First-principles data

compound & space group & system & theory & result \\
\hline
USn & P4/mmm & - & DFT (PBEsol) & density of states within about 0.2 eV of the Fermi level 2.089 states/eV per atom; mean Fermi velocity 1.778 10⁵ m/s; spin polarisation near the Fermi level 51.19 %; largest spin moment on one atom 1.866 μB \\
MnPt$_2$Sn & No. 225 & - & MS2 & density of states within about 0.2 eV of the Fermi level 0.430 states/eV per atom; mean Fermi velocity 7.742 10⁵ m/s; spin polarisation near the Fermi level -12.35 %; largest spin moment on one atom 3.919 μB \\
Hf4Ni3Zn & P4/mmm & - & HSE03+SOC & density of states within about 0.2 eV of the Fermi level 0.575 states/eV per atom \\
Li3Y3AgCuZn & P-6 & - & DFT (r2SCAN) & density of states within about 0.2 eV of the Fermi level 0.861 states/eV per atom \\
Ti$_2$Fe$_2$In & No. 127 & - & DFT (PBEsol) & density of states within about 0.2 eV of the Fermi level 0.900 states/eV per atom; spin polarisation near the Fermi level -18.35 %; largest spin moment on one atom 1.524 μB \\
Nb4ZnSnC2 & P-6m2 & - & BEEF-vdW & density of states within about 0.2 eV of the Fermi level 0.519 states/eV per atom \\
Pt$_2$Pd$_2$Co$_5$ & No. 12 & - & DFT (r2SCAN) & density of states within about 0.2 eV of the Fermi level 0.761 states/eV per atom; spin polarisation near the Fermi level -69.96 %; largest spin moment on one atom 2.174 μB \\
KOsOCl4 & C2/m & -1.6% uniaxial strain along [010] & r²SCAN+D3(BJ) & density of states within about 0.2 eV of the Fermi level 0.547 states/eV per atom; spin polarisation near the Fermi level -71.28 %; energy relative to the unstrained cell 4.581 meV/atom; uniaxial stress, positive in tension -4.199 GPa \\